DFT results

* (101) face of alpha-cristobalite SiO$_{2}$ carrying 4.9 hydroxyls per square nanometre as single silanols, C atom (in C6H17N3Sn; bonded to 2 H and N) of the adsorbed product of the step O-Sn(NMe2)3* + H → O-Sn(NMe2)2(NMeCH2)* + H2 (earlier: Sn(NMe2)4 binds at O-H and loses NMe2 as HNMe2), adsorbed at an areal density of 0.61/nm²: PBEsol ΔSCF on r²SCAN+rVV10 geometries (remark: its lab check passed, but had no case like this; the product may have lower forms; about the mean of a spin-split line) C 1s binding energy (referenced to the vacuum level of the adsorbate-free surface, calibrated to one measured line) 290.39 eV